Computed values

When the reaction Ru(dmpd)2* → Ru(CH3C(CH)CHC(CH2)CH3)(dmpd)* + H* on Ru(0001) precovered with 3.8 NH per nm² (1.59 nm² cell, dmpd: 2,4-dimethylpentadienyl) is calculated with rev-vdW-DF2 (remark: the barrier may be too low, as DFT didn't follow the whole path), the C-H distance in the transition state (breaking bond) is 1.41 Å, the magnitude of the transition state's imaginary frequency (rigid slab) is 209 cm-1, the net Bader charge on the adsorbate in the transition state is -0.52 e and the zero-point correction to the forward barrier is -0.23 eV.
We ran rev-vdW-DF2 on the reaction CH2CCHC* → CHCCHC* + H* on Rh(111) and found that its C-H distance in the transition state (breaking bond) is 1.51 Å, its magnitude of the transition state's imaginary frequency (rigid slab) is 814 cm-1, its net Bader charge on the adsorbate in the transition state is -0.51 e and its zero-point correction to the forward barrier is -0.15 eV.
When the reaction CHCHO* → CHCO* + H* on Mo(111) is calculated with rev-vdW-DF2, the C-H distance in the transition state (breaking bond) is 1.46 Å, the magnitude of the transition state's imaginary frequency (rigid slab) is 668 cm-1, the net Bader charge on the adsorbate in the transition state is -1.73 e and the zero-point correction to the forward barrier is -0.19 eV.
When the reaction Ir(CH2CHCH2)3* + O* → Ir(CH2CHCH2)2(CH2CCH2)* + OH* on the Ir(111) surface is calculated with rev-vdW-DF2 (remark: a lower path, on which other bonds change too, may exist), the C-H distance in the transition state (breaking bond) is 1.32 Å, the H-O distance in the transition state (forming bond) is 1.39 Å, the magnitude of the transition state's imaginary frequency (rigid slab) is 1174 cm-1, the net Bader charge on the adsorbate in the transition state is -0.39 e and the zero-point correction to the forward barrier is -0.11 eV.
We ran rev-vdW-DF2 on the reaction CHCCHO* + O* → CHCCO* + OH* on the Cu(111) surface and found that its C-H distance in the transition state (breaking bond) is 1.40 Å, its H-O distance in the transition state (forming bond) is 1.20 Å, its magnitude of the transition state's imaginary frequency (rigid slab) is 1232 cm-1, its net Bader charge on the adsorbate in the transition state is -1.35 e and its zero-point correction to the forward barrier is -0.17 eV.
We ran rev-vdW-DF2 on the reaction Cu(acac)2* → Cu(CH3C(O)CHC(CH2)O)(acac)* + H* on Al-terminated θ-CuAl2(001) precovered with 15.9 Al per nm² (1.83 nm² cell, acac: acetylacetonate) and found that its C-H distance in the transition state (breaking bond) is 1.66 Å, its magnitude of the transition state's imaginary frequency (rigid slab) is 1096 cm-1, its net Bader charge on the adsorbate in the transition state is -3.44 e and its zero-point correction to the forward barrier is -0.19 eV.